Sn2RhY3(1 0 1) (space group #62) | r²SCAN (remark: on (101), next to Y) | r²SCAN barrier height ΔE‡ for dissociating adsorbed CH4 1.08 eV | ΔE‡_diss from CH4(g) (r²SCAN) 0.88 eV | CH4 dissociated-state energy with the fragments next to each other (r2SCAN meta-GGA) -1.25 eV | CH4 dissociation TS energy (r2SCAN) 0.88 eV
AlGa5Ta2(1 1 4) (space group #119) | r²SCAN (remark: on (114), next to Ta) | r²SCAN barrier height ΔE‡ for dissociating adsorbed CH4 0.95 eV | ΔE‡_diss from CH4(g) (r²SCAN) 0.85 eV | CH4 dissociation TS energy (r2SCAN) 0.85 eV